With HSE06, we obtain for H interstitial near the SiO2–Si(110) interface (1.5 Å into the Si from interface 1, bonded to 2 Si at charge +1, bonded to 1 Si at charge -1) (remark: one site in one model) a net spin moment (charge state +1) of 0.00 μB, a length of the H atom's shortest bond, to Si (charge state +1) of 1.599 Å and an intrinsic atomic orbital (IAO) charge of the H atom (charge state +1) of -0.15 e.
With HSE06, we obtain for free-standing 2H-WSe2 monolayer with an adsorbed Se atom (remark: such sites, shapes and spins missed their lab check) a net spin moment (charge 0) of 0.0 μB and a net spin moment (charge -1) of 1 μB.